crystal & symmetry & system & method & remark & computed E_gap [eV] \\
\hline
ScNi₂Ga & Fm3̄m & (110) slab, 10.5 Å thin film & HSE06 & - & 0.00 \\
BaAlSiF & P4/nmm & (100) slab, 4.2 Å thin film & GGA-PBEsol & - & 0.45 \\
NbVO₅ & P2₁/m & - & HISS & - & 4.26 \\
CdSnAsSb & Cc & (010) surface, 9.0 Å film & r2SCAN+D3(BJ)-ATM & - & 0.69 \\
IrCo₈ & I4/mmm & (001) slab, 7.0 Å thin film & HSE06 & - & 0.00 \\
Nb2WMo8 & C2/m & - & HSE06 & - & 0.00 \\
CaScSe2 & R-3m & (10-10) surface, 6.8 Å film & HSE06 & - & 0.00 \\
L10 VIr & P4/mmm & (101) surface, 8.7 Å film & HSE06 & - & 0.00 \\
Mg₃PdAl₃Ge₂ & P6̄2m & - & HSE06 & - & 0.00 \\
ZrMnIrGe & F4̄3m & - & DD-PBE0 & - & 0.68 \\
Ru₂RhCo₃ & P3m1 & (112̄0) slab, 3.9 Å thin film & HSE06 & - & 0.00 \\
Ta₂Te₈ICl & P1 & - & LDA & - & 0.30 \\
HfNi₂Cu & I4/mmm & (100) slab, 7.5 Å thin film & HISS+SOC & - & 0.00 \\
Cu₂STe & I4̄2d & - & TM & - & 0.00 \\
Ti₄FeRh & P4/mmm & (110) slab, 4.2 Å thin film & HSE12+SOC & - & 0.00 \\
IrCoGe₄ & P4/mmm & (101) slab, 13.3 Å thin film & r²SCAN & - & 0.00 \\
Na₂CrF₄ & P2₁/c & - & HSE06 & - & 3.56 \\
Mo2W3Al & Cm & - & HISS & - & 0.00 \\
ZrTiNbSb & I4/mmm & - & WC & - & 0.00 \\
Sc2Mn2CoAl & C2/m & - & mBEEF & - & 0.00 \\
Ba₂CoN₂ & - & (001) film, thickness ≈ 13 Å, indices referred to the ordered cell & HSE06 & doubtful & 0.89 \\
VMo₄GeSi₂ & I4/mcm & - & BLYP & - & 0.00 \\
IrPd₂Te₆ & P3̄1m & (101̄0) slab, 18.5 Å thin film & HSE06 & - & 0.00 \\
LuAlH₄F₂ & I4/mmm & - & DD-r2SCANH & - & 5.55 \\
FeCo₃Pt & P2₁/m & - & r²SCAN & - & 0.00 \\
Au2Ag3Zn6 & C2/m & (100) surface, 12.5 Å film & HSE06 & - & 0.00 \\
MgScRhPt & F4̄3m & - & GGA-PBEsol & - & 0.00 \\
MnFeNiGa & F4̄3m & (110) slab, 4.0 Å thin film & HSE06 & - & 0.00 \\
Sc₅SeS₅ & P1̄ & (010) slab, 5.5 Å thin film & HSE06 & - & 0.00 \\
ScMnFe₂C & P4/mmm & - & HSE12 & - & 0.00 \\
InAl₄P₅ & I4̄ & - & HSE06 & - & 2.35 \\
AgSeO₃ & P2₁/m & sheet, number of layers: 2 & HSE03 & - & 0.00 \\